Simulation summary

reaction in which water breaks the Si-Cl bond of aqueous Si(OH)3-Cl, extra explicit H2O: 3, medium: pure water, mechanism: associative
functional: ωB97M-V/C-PCM//B3LYP-D4
remark: this method missed its lab check
ΔG_RC relative to isolated reactants (T = 25 °C): 6.4 kJ mol⁻¹
activation free energy from the separated reactants to the first transition state (Si–O bond formation) at 25 °C: 40.1 kJ mol⁻¹
relative Gibbs energy of the intermediate adduct (25 °C, separated reactants taken as zero): 17.3 kJ mol⁻¹
Gibbs energy of the Si–Cl cleavage transition state (TS2) at 25 °C measured from the reactants at infinite separation: 18.6 kJ mol⁻¹
free energy of the product complex with respect to the isolated reactants at 25 °C: -15.6 kJ mol⁻¹

Ge–Si bond-breaking reaction of water with GeH2(SiH3)-SiH3 (a cluster mimicking SiGe) promoted by F⁻(aq), reactants plus 3 explicit H2O, etchant conc. 1 M, direct non-adduct route
functional: ωB97M-V/C-PCM//B3LYP-D4
remark: this method missed its lab check
ΔG_RC relative to isolated reactants (T = 25 °C): 33.6 kJ mol⁻¹
ΔG(separated reactants → intermediate) at 25 °C, with the bond cleaved and a new substituent on the central atom: 164.8 kJ mol⁻¹
free energy of the product complex with respect to the isolated reactants at 25 °C: 42.3 kJ mol⁻¹

aqueous-phase Si–N bond rupture by the OH⁻ ion at a corner SiH-NH linkage (silicon nitride modelled as a Si4(NH)6 cage with H on its other corners), explicit solvation by 3 further H2O, 1 mol dm⁻³ etchant, by an associative mechanism
functional: LC-ωPBE-D3(BJ)/SMD//B3LYP-D4
remark: this method missed its lab check
ΔG_RC relative to isolated reactants (T = 25 °C): 27.8 kJ mol⁻¹
activation free energy from the separated reactants to the first transition state (Si–O bond formation) at 25 °C: 49.1 kJ mol⁻¹
relative Gibbs energy of the intermediate adduct (25 °C, separated reactants taken as zero): 20.0 kJ mol⁻¹
free energy of the second transition state (Si–N bond breaking and hydrogen transfer) with respect to the isolated reactants at 25 °C: 28.8 kJ mol⁻¹
free energy of the product complex with respect to the isolated reactants at 25 °C: -88.9 kJ mol⁻¹

aqueous oxidation of the Si-Si bond of SiH3-SiH3 (a cluster model of silicon) by H2O2 with H3O⁺, one-step oxidation by 1 molar preassociated etchant with 3 added explicit waters
functional: DLPNO-CCSD(T)/CBS//B3LYP-D4 plus ωB97M-V/SMD solvation
remark: this method missed its lab check
ΔG_RC relative to isolated reactants (T = 25 °C): 28.1 kJ mol⁻¹
Gibbs energy of the transition state relative to the separated reactants (2 Si-O bonds form, Si-Si breaks, O-O breaks and 3 H transfers, 25 °C): 126.4 kJ/mol
free energy of the product complex with respect to the isolated reactants at 25 °C: -496.6 kJ mol⁻¹

aqueous cleavage of the Si-Si bond of SiH(OSiH3)(SiH3)-SiH3 (a cluster model of silicon's native oxide) by F⁻, explicit solvation by 3 further H2O, 1 mol dm⁻³ etchant, by an associative mechanism
functional: LC-ωPBE-D3(BJ)/SMD//B3LYP-D4
remark: this method missed its lab check
ΔG_RC relative to isolated reactants (T = 25 °C): 24.2 kJ mol⁻¹
ΔG(INT1, adduct) at 25 °C relative to separated reactants: 34.8 kJ mol⁻¹
Gibbs free energy of the second intermediate (bond cleaved, new group on the central atom) relative to the separated reactants at 25 °C: 82.0 kJ mol⁻¹
ΔG(isolated reactants → IM3) at 25 °C (bond broken and new group on the center in IM3): 85.7 kJ mol⁻¹
G_rel of the 4th TS (H transfer, 25 °C, zero at separated reactants): 85.0 kJ mol⁻¹
free energy of the product complex with respect to the isolated reactants at 25 °C: -51.2 kJ mol⁻¹

cleavage of the Ga–P bond by HCl in water for the Ga(OH)2(H2O)-PH2 cluster model of GaP, pathway with the new ligand coordinating to the metal first, 3 additional explicit waters, preformed etchant complex at 1 mol/L
functional: ωB97M-V/SMD//B3LYP-D4
remark: this method missed its lab check; includes the metal's uptake of water; the metal may hold too few waters
ΔG_RC relative to isolated reactants (T = 25 °C): -28.0 kJ mol⁻¹
relative Gibbs energy of intermediate 1 (bond intact, new group other than H2O on the metal center, 25 °C, separated reactants = 0): -54.9 kJ mol⁻¹
Gibbs free energy of TS2 (3 H transfers) relative to the separated reactants at 25 °C: 18.7 kJ mol⁻¹
Gibbs free energy of the second intermediate (bond intact, new non-water ligand on the metal) relative to the separated reactants at 25 °C: -34.6 kJ mol⁻¹
free energy of the product complex with respect to the isolated reactants at 25 °C: -40.5 kJ mol⁻¹

the aqueous cleavage of the Si-O bond of Si(OH)2-O in the ring Si(OH)2O(SiH2O)3 (a cluster model of SiO2) by HF, 3 further explicit waters, etchant at 1 mol/L, associative path
functional: ωB97M-V/C-PCM//B3LYP-D4
remark: this method missed its lab check
ΔG_RC relative to isolated reactants (T = 25 °C): 23.8 kJ mol⁻¹
G_rel of the 1st TS (Si–F formation with 2-fold H transfer, 25 °C, separated reactants as reference): 63.7 kJ mol⁻¹
ΔG(INT1, adduct) at 25 °C relative to separated reactants: 45.0 kJ mol⁻¹
relative Gibbs energy of TS2 (hydrogen transfer, 25 °C, separated reactants as zero): 47.1 kJ mol⁻¹
relative Gibbs energy of the adduct INT2 (25 °C, separated reactants as zero): 42.3 kJ mol⁻¹
Gibbs free energy of TS3 (Si-O bond cleavage) relative to the separated reactants at 25 °C: 45.3 kJ mol⁻¹

the aqueous cleavage of the Si-Si bond of SiH2-Si on an edge of a ten-atom cage cut from silicon and capped with H, as on a (100) face (a cluster model of silicon) by HF2⁻, 3 further explicit waters, etchant at 1 mol/L, associative path
functional: LC-ωPBE-D3(BJ)/SMD//B3LYP-D4
remark: this method missed its lab check
ΔG_RC relative to isolated reactants (T = 25 °C): 26.2 kJ mol⁻¹
G_rel of the 1st TS (Si–F formation with 2-fold H transfer, 25 °C, separated reactants as reference): 76.7 kJ mol⁻¹
ΔG(INT1, adduct) at 25 °C relative to separated reactants: 66.2 kJ mol⁻¹
Gibbs free energy of the second intermediate (bond cleaved, new group on the central atom) relative to the separated reactants at 25 °C: 105.8 kJ mol⁻¹
free energy of the third activated complex (H transfer) relative to the sum of the individual reactant free energies at 25 °C: 97.2 kJ mol⁻¹
free energy of the product complex with respect to the isolated reactants at 25 °C: -29.3 kJ mol⁻¹